Simulation summary

orthorhombic Sb2Se3, Ti_i defect / r2SCAN+rVV10 (remark: the spin is unsure; a lower state may be missing) / local moment on the Ti atom (charge +3, in its PAW sphere) 0.81 μB / local moment on the Ti atom (charge +2, in its PAW sphere) 1.20 μB / local moment on the Ti atom (charge -1, in its PAW sphere) 0.75 μB